First-principles data

formula & space group & method & theoretical bandgap [eV] \\
\hline
Na25ZrNb7O32 & P1 & HSE06 & 5.23 \\